Computed values

* amorphous gallium-zinc oxide (1:5 Ga:Zn), O atom (of a hydroxyl; neighbours Ga at 1.90 Å (which has 4 O), Zn at 2.08 Å (4 O), Zn at 2.26 Å (5 O); H at 1.012 Å; 1.01 Å from the defect) at interstitial H (charge +1; as a hydroxyl; nearest metals Ga at 2.4 Å, Zn at 2.4 Å, Zn at 2.5 Å, Ga at 2.6 Å and Zn at 2.7 Å): LAK with a full core hole on r2SCAN geometries (remark: such values missed their lab check; a learned potential made the glass) O K-edge NEXAFS onset shift referenced to the same atom without the defect 1.93 eV, O K-edge NEXAFS centroid shift referenced to the same atom without the defect 1.10 eV